Calculated properties

amorphous Ga-Zn mixed oxide with a molar Ga-to-Zn ratio of 1:2, Zn atom (neighbours O at 1.99, 2.00 and 2.02 Å; H at 1.61 Å; nearest metal Zn at 2.70 Å; 1.61 Å from the defect) at interstitial H (charge -1; as H on metal; nearest metals Zn at 1.6 Å, Zn at 1.7 Å, Zn at 2.9 Å, Zn at 3.1 Å and Ga at 3.2 Å) / DFT (r2SCAN) (remark: not checked against measurements; a learned potential made the glass; usually not the lowest form at this charge; without the cell's charged background, about 0.2 eV higher per unit of positive charge; with the core hole its sign may differ) / initial-state Zn 1s binding-energy shift (relative to its element's mean in the defect-free film): 0.36 eV / initial-state Zn 1s binding-energy shift (relative to the same atom without the defect): 0.17 eV
amorphous phase of In-Ga-Zn-O with 2:1:3 cation stoichiometry, Zn atom (bonded to 4 O; 3.67 Å from the defect) at an O vacancy (charge 0; the missing O was bonded to 1 In, 1 Ga and 2 Zn; nearest metals Zn at 1.6 Å, Zn at 1.6 Å, In at 2.0 Å, Ga at 2.3 Å and Zn at 3.3 Å) / DFT (r2SCAN) (remark: not checked against measurements; a learned potential made the glass; with the core hole its sign may differ) / initial-state Zn 1s binding-energy shift (relative to its element's mean in the defect-free film): -0.40 eV / initial-state Zn 1s binding-energy shift (relative to the same atom without the defect): -0.14 eV
amorphous Ga-Zn oxide (Ga:Zn = 2:1), Zn atom (bonded to 5 O; to 3 O without the defect; 2.59 Å from the defect) at interstitial H (charge +1; as a hydroxyl; nearest metals Zn at 2.4 Å, Ga at 2.4 Å, Ga at 2.6 Å, Zn at 2.6 Å and Ga at 2.8 Å) / DFT (r2SCAN) (remark: not checked against measurements; a learned potential made the glass; includes a lasting rearrangement of the glass; without the cell's charged background, about 0.2 eV higher per unit of positive charge; with the core hole its sign may differ) / initial-state Zn 1s binding-energy shift (relative to its element's mean in the defect-free film): 0.74 eV / initial-state Zn 1s binding-energy shift (relative to the same atom without the defect): -0.04 eV
amorphous phase of In-Ga-Zn-O with 1:3:6 cation stoichiometry, Zn atom (bonded to 4 O; 3.89 Å from the defect) at interstitial H (charge -1; as H on metal; nearest metals Zn at 1.7 Å, Zn at 1.8 Å, Zn at 1.9 Å, Zn at 2.4 Å and Ga at 3.1 Å) / DFT (r2SCAN) (remark: not checked against measurements; a learned potential made the glass; usually not the lowest form at this charge; includes a lasting rearrangement of the glass; without the cell's charged background, about 0.2 eV higher per unit of positive charge; with the core hole its sign may differ) / initial-state Zn 1s binding-energy shift (relative to its element's mean in the defect-free film): 0.10 eV / initial-state Zn 1s binding-energy shift (relative to the same atom without the defect): -0.03 eV
amorphous phase of In-Ga-Zn-O with 5:1:6 cation stoichiometry, Zn atom (with a share of the trapped electrons; neighbours O at 2.08, 2.11 and 2.17 Å; nearest metal Zn at 2.60 Å; 1.56 Å from the defect) at an O vacancy (charge 0; the missing O was bonded to 4 Zn; nearest metals Zn at 1.6 Å, Zn at 1.6 Å, Zn at 1.7 Å, Zn at 2.1 Å and Ga at 3.5 Å) / DFT (r2SCAN) (remark: not checked against measurements; a learned potential made the glass; with the core hole its sign may differ) / initial-state Zn 1s binding-energy shift (relative to its element's mean in the defect-free film): 1.15 eV / initial-state Zn 1s binding-energy shift (relative to the same atom without the defect): 0.72 eV
amorphous phase of In-Ga-Zn-O with 2:1:2 cation stoichiometry, Zn atom (bonded to 4 O; 3.48 Å from the defect) at an O vacancy holding one H (charge -1; as H on metal; the missing O was bonded to 2 In and 2 Zn; nearest metals In at 2.0 Å, Zn at 2.0 Å, In at 2.1 Å, Zn at 2.3 Å and Ga at 3.4 Å) / DFT (r2SCAN) (remark: not checked against measurements; a learned potential made the glass; it may ionize in a larger cell; metals trap two of the electrons, and in HSE06 such forms are almost never as stable as charge +1; without the cell's charged background, about 0.2 eV higher per unit of positive charge; with the core hole its sign may differ) / initial-state Zn 1s binding-energy shift (relative to its element's mean in the defect-free film): -0.10 eV / initial-state Zn 1s binding-energy shift (relative to the same atom without the defect): -0.06 eV
amorphous phase of In-Ga-Zn-O with 5:1:3 cation stoichiometry, Zn atom (bonded to 4 O; 3.84 Å from the defect) at an O vacancy holding two H (charge +2; as one H on metal and a hydroxyl; the missing O was bonded to 2 In, 1 Ga and 1 Zn; nearest metals In at 2.2 Å, Zn at 2.2 Å, In at 2.3 Å, Ga at 2.3 Å and In at 3.4 Å) / DFT (r2SCAN) (remark: not checked against measurements; a learned potential made the glass; without the cell's charged background, about 0.2 eV higher per unit of positive charge; with the core hole its sign may differ) / initial-state Zn 1s binding-energy shift (relative to its element's mean in the defect-free film): -0.04 eV / initial-state Zn 1s binding-energy shift (relative to the same atom without the defect): 0.19 eV
amorphous In-Zn mixed oxide with a molar In-to-Zn ratio of 1:3, Zn atom (bonded to 4 O; 2.35 Å from the defect) at interstitial H (charge +1; as a hydroxyl; nearest metals Zn at 2.3 Å, Zn at 2.5 Å, In at 2.6 Å, In at 2.9 Å and Zn at 2.9 Å) / DFT (r2SCAN) (remark: not checked against measurements; a learned potential made the glass; includes a lasting rearrangement of the glass; without the cell's charged background, about 0.2 eV higher per unit of positive charge; with the core hole its sign may differ) / initial-state Zn 1s binding-energy shift (relative to its element's mean in the defect-free film): -0.01 eV / initial-state Zn 1s binding-energy shift (relative to the same atom without the defect): 0.18 eV
amorphous phase of In-Ga-Zn-O with 3:1:1 cation stoichiometry, Zn atom (bonded to 4 O; 2.78 Å from the defect) at interstitial H (charge -1; as H on metal; nearest metals Zn at 1.7 Å, In at 1.8 Å, Zn at 2.8 Å, Ga at 3.1 Å and In at 3.2 Å) / DFT (r2SCAN) (remark: not checked against measurements; a learned potential made the glass; usually not the lowest form at this charge; without the cell's charged background, about 0.2 eV higher per unit of positive charge; with the core hole its sign may differ) / initial-state Zn 1s binding-energy shift (relative to its element's mean in the defect-free film): 0.21 eV / initial-state Zn 1s binding-energy shift (relative to the same atom without the defect): 0.09 eV
amorphous In-Zn mixed oxide with a molar In-to-Zn ratio of 1:2, Zn atom (with a share of the trapped electrons; neighbours O at 1.97, 2.03 and 2.06 Å; nearest metal In at 2.64 Å; 1.96 Å from the defect) at an O vacancy with one H 4.2 Å away (charge -1; as H on metal; the missing O was bonded to 2 In and 2 Zn; the metals nearest to the vacant site are In at 1.6 Å, Zn at 2.0 Å, Zn at 2.5 Å, In at 3.1 Å and Zn at 3.3 Å) / DFT (r2SCAN) (remark: not checked against measurements; a learned potential made the glass; it may ionize in a larger cell; metals trap two of the electrons, and in HSE06 such forms are almost never as stable as charge +1; without the cell's charged background, about 0.2 eV higher per unit of positive charge; with the core hole its sign may differ) / initial-state Zn 1s binding-energy shift (relative to its element's mean in the defect-free film): 0.61 eV / initial-state Zn 1s binding-energy shift (relative to the same atom without the defect): 0.76 eV
amorphous phase of In-Ga-Zn-O with 1:1:4 cation stoichiometry, Zn atom (bonded to 4 O; 3.29 Å from the defect) at an O vacancy with one H 3.8 Å away (charge -1; as H on metal; the missing O was bonded to 1 In, 1 Ga and 2 Zn; the metals nearest to the vacant site are Zn at 1.6 Å, In at 1.6 Å, Zn at 2.1 Å, Zn at 2.4 Å and Ga at 2.9 Å) / DFT (r2SCAN) (remark: not checked against measurements; a learned potential made the glass; it may ionize in a larger cell; metals trap two of the electrons, and in HSE06 such forms are almost never as stable as charge +1; without the cell's charged background, about 0.2 eV higher per unit of positive charge; with the core hole its sign may differ) / initial-state Zn 1s binding-energy shift (relative to its element's mean in the defect-free film): -0.36 eV / initial-state Zn 1s binding-energy shift (relative to the same atom without the defect): -0.04 eV
amorphous Ga-Zn mixed oxide with a molar Ga-to-Zn ratio of 1:1, Zn atom (bonded to 4 O; 2.49 Å from the defect) (the lower in shift of 2 such) at interstitial H (charge +1; as a hydroxyl; nearest metals Zn at 2.4 Å, Zn at 2.5 Å, Zn at 2.5 Å, Ga at 3.0 Å and Zn at 3.0 Å) / DFT (r2SCAN) (remark: not checked against measurements; a learned potential made the glass; without the cell's charged background, about 0.2 eV higher per unit of positive charge; with the core hole its sign may differ) / initial-state Zn 1s binding-energy shift (relative to its element's mean in the defect-free film): -0.14 eV / initial-state Zn 1s binding-energy shift (relative to the same atom without the defect): 0.42 eV
amorphous phase of In-Ga-Zn-O with 10:1:1 cation stoichiometry, Zn atom (bonded to 4 O; 3.17 Å from the defect) at an O vacancy with one H 2.6 Å away (charge -1; as H on metal; the missing O was bonded to 3 In; the metals nearest to the vacant site are In at 1.9 Å, In at 2.2 Å, In at 2.3 Å, In at 2.9 Å and Zn at 3.2 Å) / DFT (r2SCAN) (remark: not checked against measurements; a learned potential made the glass; it may ionize in a larger cell; metals trap two of the electrons, and in HSE06 such forms are almost never as stable as charge +1; without the cell's charged background, about 0.2 eV higher per unit of positive charge; with the core hole its sign may differ) / initial-state Zn 1s binding-energy shift (relative to its element's mean in the defect-free film): -0.20 eV / initial-state Zn 1s binding-energy shift (relative to the same atom without the defect): -0.03 eV
amorphous In-Zn mixed oxide with a molar In-to-Zn ratio of 2:1, Zn atom (bonded to 4 O; 2.46 Å from the defect) at interstitial H (charge +1; as a hydroxyl; nearest metals Zn at 2.4 Å, Zn at 2.5 Å, Zn at 2.5 Å, In at 2.8 Å and Zn at 2.9 Å) / DFT (r2SCAN) (remark: not checked against measurements; a learned potential made the glass; without the cell's charged background, about 0.2 eV higher per unit of positive charge; with the core hole its sign may differ) / initial-state Zn 1s binding-energy shift (relative to its element's mean in the defect-free film): 0.30 eV / initial-state Zn 1s binding-energy shift (relative to the same atom without the defect): 0.42 eV
amorphous Ga-Zn mixed oxide with a molar Ga-to-Zn ratio of 1:5, Zn atom (bonded to 5 O; 2.71 Å from the defect) at interstitial H (charge +1; as a hydroxyl; nearest metals Ga at 2.4 Å, Zn at 2.4 Å, Zn at 2.5 Å, Ga at 2.6 Å and Zn at 2.7 Å) / DFT (r2SCAN) (remark: not checked against measurements; a learned potential made the glass; without the cell's charged background, about 0.2 eV higher per unit of positive charge; with the core hole its sign may differ) / initial-state Zn 1s binding-energy shift (relative to its element's mean in the defect-free film): -0.20 eV / initial-state Zn 1s binding-energy shift (relative to the same atom without the defect): 0.17 eV
amorphous InGaZnO4 (cooled at 3 K/ps), Zn atom (neighbours O at 1.92, 1.99, 2.04 and 2.16 Å; nearest metal In at 2.80 Å), defect-free, quenched sample 6 / DFT (r2SCAN) (remark: not checked against measurements; a learned potential made the glass) / initial-state Zn 1s binding-energy shift (relative to its element's mean in the defect-free film): 0.26 eV
amorphous In-Ga-Zn oxide (In:Ga:Zn = 2:3:1), Zn atom (bonded to 5 O; to 4 O without the defect; 3.53 Å from the defect) at interstitial H (charge +1; as a hydroxyl; nearest metals Ga at 2.4 Å, Ga at 2.5 Å, Ga at 2.6 Å, In at 2.8 Å and Zn at 2.8 Å) / DFT (r2SCAN) (remark: not checked against measurements; a learned potential made the glass; without the cell's charged background, about 0.2 eV higher per unit of positive charge; with the core hole its sign may differ) / initial-state Zn 1s binding-energy shift (relative to its element's mean in the defect-free film): -0.43 eV / initial-state Zn 1s binding-energy shift (relative to the same atom without the defect): 0.00 eV
amorphous phase of In-Ga-Zn-O with 1:1:2 cation stoichiometry, Zn atom (bonded to 4 O and 1 H; to 4 O without the defect; 1.97 Å from the defect) at an O vacancy holding two H (charge 0; as two H on metals; the missing O was bonded to 1 In, 1 Ga and 2 Zn; nearest metals In at 2.1 Å, Zn at 2.1 Å, Zn at 2.1 Å, Ga at 2.5 Å and Zn at 3.4 Å) / DFT (r2SCAN) (remark: not checked against measurements; a learned potential made the glass; with the core hole its sign may differ) / initial-state Zn 1s binding-energy shift (relative to its element's mean in the defect-free film): 0.35 eV / initial-state Zn 1s binding-energy shift (relative to the same atom without the defect): 0.52 eV
amorphous phase of In-Ga-Zn-O with 2:1:1 cation stoichiometry, Zn atom (bonded to 4 O and 1 H; to 4 O without the defect; 2.10 Å from the defect) at an O vacancy with one H 2.6 Å away (charge -1; as H on metal; the missing O was bonded to 1 In, 1 Ga and 2 Zn; the metals nearest to the vacant site are Ga at 1.6 Å, In at 1.7 Å, Zn at 2.2 Å, Zn at 2.3 Å and Zn at 3.6 Å) / DFT (r2SCAN) (remark: not checked against measurements; a learned potential made the glass; metals trap two of the electrons, and in HSE06 such forms are almost never as stable as charge +1; without the cell's charged background, about 0.2 eV higher per unit of positive charge; with the core hole its sign may differ) / initial-state Zn 1s binding-energy shift (relative to its element's mean in the defect-free film): -0.16 eV / initial-state Zn 1s binding-energy shift (relative to the same atom without the defect): -0.16 eV
amorphous In-Zn mixed oxide with a molar In-to-Zn ratio of 1:5, Zn atom (bonded to 4 O; 3.39 Å from the defect) at an O vacancy holding one H (charge +1; as H on metal; the missing O was bonded to 2 In and 2 Zn; nearest metals Zn at 2.0 Å, Zn at 2.0 Å, In at 2.2 Å, In at 2.9 Å and Zn at 3.2 Å) / DFT (r2SCAN) (remark: not checked against measurements; a learned potential made the glass; without the cell's charged background, about 0.2 eV higher per unit of positive charge; with the core hole its sign may differ) / initial-state Zn 1s binding-energy shift (relative to its element's mean in the defect-free film): -0.11 eV / initial-state Zn 1s binding-energy shift (relative to the same atom without the defect): 0.00 eV
amorphous phase of In-Ga-Zn-O with 4:1:1 cation stoichiometry, Zn atom (bonded to 4 O; 3.20 Å from the defect) at interstitial H (charge +1; as a hydroxyl; nearest metals Ga at 2.3 Å, Ga at 2.6 Å, In at 2.7 Å, Zn at 3.2 Å and In at 3.2 Å) / DFT (r2SCAN) (remark: not checked against measurements; a learned potential made the glass; without the cell's charged background, about 0.2 eV higher per unit of positive charge; with the core hole its sign may differ) / initial-state Zn 1s binding-energy shift (relative to its element's mean in the defect-free film): -0.33 eV / initial-state Zn 1s binding-energy shift (relative to the same atom without the defect): -0.02 eV
amorphous In-Zn mixed oxide with a molar In-to-Zn ratio of 1:1, Zn atom (bonded to 4 O; 3.27 Å from the defect) at an O vacancy holding one H (charge +1; as H on metal; the missing O was bonded to 3 In; nearest metals In at 1.9 Å, In at 2.3 Å, In at 2.6 Å, Zn at 3.3 Å and Zn at 3.3 Å) / DFT (r2SCAN) (remark: not checked against measurements; a learned potential made the glass; includes a lasting rearrangement of the glass; without the cell's charged background, about 0.2 eV higher per unit of positive charge; with the core hole its sign may differ) / initial-state Zn 1s binding-energy shift (relative to its element's mean in the defect-free film): -0.01 eV / initial-state Zn 1s binding-energy shift (relative to the same atom without the defect): -0.07 eV
amorphous phase of In-Ga-Zn-O with 3:1:2 cation stoichiometry, Zn atom (bonded to 4 O; 3.18 Å from the defect) at an O vacancy holding one H (charge -1; as H on metal; the missing O was bonded to 3 In and 1 Ga; nearest metals In at 2.0 Å, Ga at 2.1 Å, In at 2.2 Å, In at 2.2 Å and Zn at 3.3 Å) / DFT (r2SCAN) (remark: not checked against measurements; a learned potential made the glass; it may ionize in a larger cell; metals trap two of the electrons, and in HSE06 such forms are almost never as stable as charge +1; without the cell's charged background, about 0.2 eV higher per unit of positive charge; with the core hole its sign may differ) / initial-state Zn 1s binding-energy shift (relative to its element's mean in the defect-free film): 0.29 eV / initial-state Zn 1s binding-energy shift (relative to the same atom without the defect): -0.13 eV
amorphous phase of In-Ga-Zn-O with 3:2:1 cation stoichiometry, Zn atom (bonded to 4 O; 3.16 Å from the defect) at an O vacancy holding two H (charge 0; as two H on metals; the missing O was bonded to 2 In and 1 Ga; nearest metals Ga at 2.0 Å, In at 2.0 Å, In at 2.2 Å, Ga at 3.2 Å and Ga at 3.4 Å) / DFT (r2SCAN) (remark: not checked against measurements; a learned potential made the glass; with the core hole its sign may differ) / initial-state Zn 1s binding-energy shift (relative to its element's mean in the defect-free film): 0.06 eV / initial-state Zn 1s binding-energy shift (relative to the same atom without the defect): -0.09 eV